DFT results

Within hybrid DFT (HSE06), the (112̄0) surface of lithium aluminum disulfide (LiAlS₂) (space group R3m, no. 160) (11.3-Å-thick slab) is found to have an ionization energy of 6.63 eV.

Within DFT (PBE), the (101̄0) surface of wurtzite gallium nitride (5.5-Å-thick slab) is found to have an ionization energy of 5.73 eV. Measurements on GaN (P63mc) find an ionisation energy of 7.5 eV (p-type; sum of electron affinity and band gap).

Within DFT (r2SCAN), the (001) surface of rock-salt CaSe (space group Fm-3m) (14.7 Å film) is found to have an ionization energy of 5.00 eV.

Within rVV10, the (110) surface of lithium indium oxide (LiInO₂) (space group I4₁/amd, no. 141) (7.7-Å-thick slab) is found to have an ionization energy of 5.38 eV.

The (010) surface of Se2SiO6 (space group P21/c) (6.5 Å film) was studied in rSCAN, where its ionization energy equals 7.36 eV.

The (10-10) surface of wurtzite AlP (space group P63mc) (6.7 Å film) was studied in PBE+D3(BJ), where its ionization energy equals 5.75 eV.

Within hybrid DFT (HSE06), a sheet of InGaSSe (space group R3m) (1 layer) is found to have an ionization energy of 6.39 eV.

Within HSE06@PBE, an atomically thin sheet of Hf₃ZrS₅Se₃ (space group Pm, no. 6) (1 ML) is found to have an ionization energy of 6.39 eV.

Within PBE+D3, an atomically thin sheet of BiSb₃Se₃Te₃ (space group Pm, no. 6) (number of layers: 3) (remark: doubtful) is found to have an ionization energy of 4.35 eV.

The (101) surface of indium monotelluride (InTe) (space group I4/mcm, no. 140) (8.1-Å-thick slab) was studied in DFT (LDA), where its ionization energy equals 4.47 eV.

Within DFT (PBEsol), the (112̄0) surface of ScZnAlO₄ (space group R3m, no. 160) (6.4-Å-thick slab) is found to have an ionization energy of 6.13 eV.

Within DFT (PBE), the (112̄0) surface of Zn₂SeTe (space group P3m1, no. 156) (4.2-Å-thick slab) is found to have an ionization energy of 5.79 eV.